compound  symmetry  system  method  remark  result
aqueous cleavage of the Si-O bond of SiF-O at a corner of the prism Si6O9, on the edge between its two triangles, whose other corners bear H (a cluster model of SiO2) by acid hydrolysis with H3O⁺  -  3 further explicit waters, etchant at 1 mol/L, associative path  r2SCAN-D4/SMD//B3LYP-D4  this method missed its lab check; in ωB97M-V/SMD it lies below a neighboring minimum, so is no barrier from that side; probably too high, as the hydronium must stay beside the bond  free energy of the H-transfer transition state TS3 relative to the isolated reactants at 25 °C 88.5 kJ mol⁻¹
cubic GaSb  F-43m  Ge substituting for Sb at the Ga core of a 90° Shockley partial, Burgers vector 1/6⟨112⟩, line along ⟨110⟩, glide plane (111), core structure: glide set, with the double-period reconstruction, one defect per 17.3 Å of line  dielectric-dependent r2SCAN hybrid on r2SCAN geometries  the same calculation in r2SCAN missed its lab check in Si; only the best place tried, as it's hardly bound or is repelled; includes the potential of a charged line, which depends on the cell; an electronic state is unsure  binding energy to the dislocation in charge state -1 (positive = attractive) -0.19 eV
an extra Y atom in amorphous AlN  -  charge +1, mean over cells  r2SCAN+rVV10 on r2SCAN geometries  not checked against measurements; a learned potential made the glass; a lower path may be missing  activation barrier for moving 10 Å from the ground-state site 4.45 eV
monolayer of GeTe isostructural with SnS  -  in a form with no polar shift, on its own relaxed lattice  r²SCAN  not checked against measurements; the gap closes, so it's sensitive to the k-mesh  relative energy (polar phase set to zero) 82.30 meV per 4-atom cell
(001)Si/Si2N2O structure  -  N atom (bonded to 1 H at 1.02 Å and 2 Si at 1.75 Å; 4.6 Å from the defect's centre; 4.6 Å into the amorphous Si2N2O from the other interface) at an O vacancy (charge 0; 2.8 Å into the amorphous Si2N2O from the interface) in a stack  PBEsol ΔSCF on HSE06 geometries  atoms' shifts narrowly missed their lab check; one small model of the interface  N 1s binding energy shift relative to the average inside the defect-free amorphous Si2N2O 0.53 eV; N 1s core-level shift in the initial-state approximation, relative to the average for atoms inside the amorphous Si2N2O in the absence of the defect 0.28 eV; N 1s final-state shift, referenced to the mean peak position in the interior of the pristine amorphous Si2N2O 0.25 eV
cubic Si  Fd-3m  Te substituting for Si at the 90° Shockley partial, Burgers vector 1/6⟨112⟩, line along ⟨110⟩, glide plane (111), core structure: glide set, with the single-period reconstruction, one defect per 15.4 Å of line  r²SCAN  -  shortest interatomic distance to Te at the core in charge state 0 2.56 angstrom; Loewdin partial charge of the tellurium atom at the dislocation core, for overall defect charge 0 0.36 e; distance from the dislocation core center to the most stable site, q = 0 1.1 angstrom; ΔV/V (Voronoi) of its most favorable site in the clean core (q = 0) 0.0 %
ordered Hf0.5Zr0.5O2  Pc  fluorine-tungsten pair (FO–WHf), polar orthorhombic phase, Hf and Zr in alternate (001) planes, charge -1, spin 1, on the O site with 2 Hf and 1 Zr at a mean 2.11 Å, about C1 symmetry, nucleus: O with 2 Zr at 2.13 to 2.25 Å, 1 W at 2.15 Å and 1 Hf at 2.21 Å, 2.15 Å from the atom with the most spin  HSE  -  local p-channel spin population (PAW-sphere projection) 0.024 electrons
the transition state of the gas-phase reaction Ru(C2H5)Cp(CO)2 + SiH3OH → Ru(OSiH3)Cp(CO)2 + C2H6  -  singlet path, step 1 of 2; second reactant: a molecular model of a lone silanol, in its smallest model; surface modeled: silica  ωB97X-D3(BJ)  -  separation of the hydrogen and carbon atoms between which the reaction forms a bond 1.24 angstrom; Mayer bond order (MBO) of the H–C bond created during the reaction 0.55
wurtzite AlN  P6_3mc  carbon-zirconium pair (CN–ZrAl), charge -1, spin 1/2, about Cs symmetry, nucleus: Zr with 4 N at 2.09 to 2.78 Å and 1 C at 2.14 Å, part of the defect and with the most spin  HSE  hardly checked against measurements for such a metal; much of the isotropic part may be the PAW potential's error; the isotropic part is numerically unsure by about 3 MHz; the orbital term is left out, and may be large; the isotropic part lacks core polarization  ⁹¹Zr isotropic hyperfine coupling constant 54.9 MHz
amorphous Ga2O3 (a-Ga2O3)  -  O atom (bonded to 3 Ga; 3.19 Å from the defect) at interstitial H (charge -1; as a hydroxyl; nearest metals Ga at 2.4 Å, Ga at 2.4 Å, Ga at 2.9 Å, Ga at 3.3 Å and Ga at 3.4 Å)  LAK on r2SCAN geometries  such values missed their lab check; a learned potential made the glass; metals trap two of the electrons; includes a lasting rearrangement of the glass  ¹⁷O quadrupole coupling C_Q (eQV_zz/h) 4.02 MHz
wurtzite ZnO  P63mc  S on O's site, net spin 0 μB at charge +2 and 1 μB at charge +1  HSE  one charge is never the lowest (negative U); one vibration describes it poorly; such values missed their lab check  ħω_eff, charge state q = +2, along the +2/+1 configuration coordinate 51 meV; ħω_eff, charge state q = +1, along the +2/+1 configuration coordinate 32 meV
amorphous Ga-Zn oxide (Ga:Zn = 1:2)  -  Zn atom (bonded to 4 O; 3.38 Å from the defect) at interstitial H (charge -1; as H on metal; nearest metals Zn at 1.7 Å, Ga at 1.7 Å, Ga at 2.7 Å, Zn at 2.8 Å and Zn at 3.1 Å)  r²SCAN  such values missed their lab check; a learned potential made the glass; usually not the lowest form at this charge; the sign means little, as η is near 1  ⁶⁷Zn quadrupole coupling constant (C_Q) -14.5 MHz; EFG tensor asymmetry 0.99
orthorhombic Si2CN4  Aea2  strontium substitutional on silicon (SrSi)  HSE  a charge may not be stable; the host's gap may be too narrow  (0/1-) defect level above the top of the valence band 1.14 eV; (0/1-) defect level below the bottom of the conduction band 4.64 eV
amorphous indium gallium zinc oxide with an atomic ratio of In:Ga:Zn = 3:2:1  -  In atom (bonded to 5 O and 1 H; to 6 O without the defect; 2.30 Å from the defect) at an O vacancy holding one H (charge +1; as H on metal; the missing O was bonded to 2 In and 1 Ga; nearest metals Ga at 1.8 Å, In at 2.2 Å, In at 2.3 Å, In at 3.6 Å and Ga at 3.7 Å)  r²SCAN  such values missed their lab check, which had only other elements; a learned potential made the glass  ¹¹⁵In NQCC (C_Q) 204 MHz; EFG tensor asymmetry 0.65
(100) face of TiN with no adsorbed species  -  one impact of a neutral 5 eV O atom, incident along the normal, on a line that passes 1.08 Å from N at the top and 1.12 Å from Ti 0.2 Å below the top, slab at 0 K, depths below the host's highest atom, negative above it  r2SCAN molecular dynamics  the total energy wasn't well conserved; one trajectory, not a mean  projectile KE after 1.1 fs 5.42 eV; projectile KE after 8.7 fs 6.42 eV; projectile KE after 15.5 fs 7.68 eV; projectile KE after 23.1 fs 2.65 eV; projectile KE after 24.1 fs 1.67 eV; projectile KE after 34.8 fs 3.41 eV
NiSi  Pnma  Cr on Ni's site, rich limits set by the pure elements or spontaneous vacancies, ignoring other compounds  RPBE on r2SCAN geometries  not checked against measurements  Cr impurity formation energy in the Ni-rich limit, referenced to bulk Cr 1.09 eV; Cr impurity formation energy in the Si-rich limit, referenced to bulk Cr 0.16 eV
V segregant at the Ta-terminated Cu(111)/WC-type TaN(0001) coincidence interface  -  one solute atom per 0.66 nm², matched at 4:3 surface cells, rotated by 30°, TaN strained by -0.6% and -0.6%  r²SCAN  not checked against measurements; an idealized interface, with no sites tried inside the TaN; the host has moments that may be an artifact; the conductor would break within itself first  E_seg^FS, solute from a bulk substitutional site in Cu to the TaN fracture surface (negative = binding) -0.62 eV
interstitial O near the interface of SiO2 on the polar faces of Al0.25Ga0.75N  -  2.4 Å into the Al0.25Ga0.75N from interface 2, the N face, (000-1), of Al0.25Ga0.75N against SiO2, bonded to 2 Al + 2 Ga at charge +2, bonded to 2 Al + 1 Ga at charge -2, Fermi level at the VBM of Al0.25Ga0.75N, against O2 molecules  HISS  one site in one model; includes a wider rearrangement of the stack; the defect moves or rebonds away from this site; not checked against measurements  formation energy for a defect charge of +2 -3.53 eV
Cu2O(111) (clean surface)  -  F atom (bonded to 2 Cu of the surface) of reacted NF3 (split into NO (with O from the slab, with no bond to the surface) and 3 × F (on Cu)), coverage 0.81 per nm²  HSE06 ΔSCF on r2SCAN+rVV10 geometries  its lab check passed, but had no case like this; another termination may be more stable; the surface is metastable, as it has a lower form; includes a rearrangement of the slab; other products may be lower; less sure, as electrons probably drifted into a level that the hole pulls down  binding energy E_b of the fluorine 1s level with respect to the vacuum level of the surface without adsorbates (calibrated to one measured line) 687.68 eV
H3PO4-promoted hydrolytic Ge-H bond rupture in the GeH2(SiH3)-H cluster of SiGe in water  -  3 further explicit waters, etchant at 1 mol/L, direct path with no adduct  r2SCAN-D4/SMD//B3LYP-D4  this method missed its lab check; the change with temperature is unreliable; ωB97M-V's barriers for Ge and SiGe are far above those from measured etch rates  log10 of the Eyring rate constant per bond (s⁻¹) at 80 °C and 1 M etchant -9.5; log10 of the Eyring rate constant per bond (s⁻¹) at 160 °C and 1 M etchant -7.1
amorphous In2O3  -  In atom (with a share of the trapped electrons; neighbours O at 2.06, 2.24, 2.24 and 2.38 Å; nearest metal In at 3.19 Å; 3.72 Å from the defect) at interstitial H (charge -1; as a hydroxyl; nearest metals In at 2.6 Å, In at 2.7 Å, In at 2.7 Å, In at 2.8 Å and In at 2.9 Å)  LAK ΔSCF on r2SCAN geometries  not checked against measurements; a learned potential made the glass; it may ionize in a larger cell; metals trap two of the electrons, and in HSE06 such forms are almost never as stable as charge +1; includes a lasting rearrangement of the glass; without the cell's charged background, about 0.2 eV higher per unit of positive charge  indium 3d core-level binding energy minus its mean value in the film without defects -0.48 eV
atomic Cl on NiSi2(111), Si termination, precovered by 9.5 Cl per nm²  -  1.15 nm² cell  rev-vdW-DF2  the surface itself rearranges  net Bader charge of the adsorbate -0.62 e; change in surface work function after adsorption -0.04 eV; highest harmonic vibrational frequency of the adsorbate 296 cm-1
amorphous ternary oxide containing indium and zinc in a mole ratio of 1 to 2  -  O atom (bonded to 2 In and 2 Zn; 2.85 Å from the defect) (the lower in coupling of 2 such) at an O vacancy with two H 4.1 and 4.2 Å away (charge 0; as two H on metals; the missing O was bonded to 4 In; the metals nearest to the vacant site are In at 2.3 Å, In at 2.6 Å, In at 2.6 Å, In at 2.8 Å and Zn at 3.0 Å)  r²SCAN  such values missed their lab check; a learned potential made the glass  ¹⁷O quadrupole coupling C_Q (eQV_zz/h) 2.23 MHz; EFG tensor asymmetry 0.37
gas-phase dissociative electron attachment e⁻ + Si(NH2)(OMe)3 → Si(OMe)3 + NH2⁻  -  -  CCSD(T)//ωB97X-D3(BJ)  not checked against measurements  thermochemical threshold E_th(0 K) 4.24 eV